First-principles data

Task: estimate the a collision-limit estimate on ωB97M(2)//PBE0-D3(BJ) result for the gas-phase reaction Cu(nacnac) → Cu + nacnac (nacnac: N,N'-dimethyl-2,4-pentanediiminato) (remark: not checked against measurements).
Answer: log10 of an upper bound on the high-pressure rate constant in s⁻¹ (200 °C) -23.8, log10 of an upper bound on the high-pressure rate constant in s⁻¹ (300 °C) -16.5 and log10 of an upper bound on the high-pressure rate constant in s⁻¹ (400 °C) -11.4